Simulation summary

Task: estimate the HSE06 hybrid DFT result for a (001)-oriented surface of GdRu2B2 (No. 70) (7.3 Å film).
Answer: work function φ 3.48 eV

Task: estimate the r2SCAN meta-GGA result for a (010)-oriented surface of CaRhZn (No. 62) (8.7 Å film).
Answer: work function φ 3.39 eV

Task: estimate the GGA-PBEsol result for a (110)-oriented surface of LaPdIn4 (No. 63) (8.8 Å film).
Answer: work function φ 3.65 eV

Task: estimate the GGA-PBEsol result for a (110)-oriented surface of CaY2Pd (No. 123) (10.0 Å film).
Answer: work function φ 2.98 eV